otherwise H-terminated Ge(001)-(2×1), reaction SiH3Cl(g) → SiH3* + Cl* (dissociative adsorption; SiH3 goes to the Ge atom and Cl to the Sn atom) at the two atoms of one dimer (bare Ge and bare Sn), surface supercell of 2.56 nm² by r2SCAN+rVV10 (remark: not checked against measurements) => adsorption energy before reaction (negative if bound) -0.49 eV, reaction energy (from the separated reactants to the product) -1.48 eV